{"compound": "CaB2C2", "space_group": "I4/mcm", "method": "DFT-HSE06", "V/N [A^3/atom]": 10.6}